Simulation summary

HfZr (P4/mmm), no spin
functional: DFT-r2SCAN
bulk modulus: 97 GPa

ZrNbAl6 (P4/mmm), interstitial Ne
functional: DFT-r2SCAN
remark: with the framework broken
Ne–host binding energy for a single guest atom: -5.72 eV

IrMo3 (100) (Pm-3n, cubic)
functional: RPA, on RPBE's structures
CO adsorption energy (RPA): -1.78 eV

Ta7LaO19 (0001) (P-6c2, hexagonal)
functional: DFT-r2SCAN
surface energy: 1.7 J m-2

Li3Mn3Ti2O10 (P-1)
functional: r2SCAN+U
ΔE_f: -2.5 eV per atom

InZn2AgS4 (I-42m, tetragonal)
functional: the study of doping limits (r2SCAN, against HSE06's band edges)
n-type pinning energy below the CBM: 0.352 eV
p-type pinning level E_pin − E_VBM: 0.63 eV

Ti6O2N (P-31m)
functional: DFT-r2SCAN
magnetization M: 0.0 μB/atom

BaSeO3 (P21/m, monoclinic)
functional: DFT-r2SCAN
density: 5.02 g cm⁻³
energy relative to competing phases: -139 meV per atom
cohesive energy per atom: 4.68 eV per atom